Computed values

At the r2SCAN level, CuHg2InSe4 in I-4 (remark: without LO-TO splitting) shows a highest optical phonon frequency at Γ of 209 1/cm.
At the r2SCAN+SOC level, Zr2AgCu in P4/mmm shows an atomic volume of 18.3 Å³/atom.
At the PET-OMAD-S (machine-learned potential) level, Zn₂CuY₃ in P-3m1 shows a c44 of 28.42 GPa, a Poisson's ratio (Voigt–Reuss–Hill average) of 0.295, a longitudinal wave velocity of the polycrystalline aggregate of 4.173 km/s, an isotropic aggregate VS of 2.251 km/s and a θD from the mean sound velocity of 270.0 K.
According to r2SCAN, RhPt5 in C2/m (+3.6% uniaxial strain along [100]) has a minimum optical phonon frequency ω_min at the Γ point (imaginary modes negative) of 79.92 1/cm.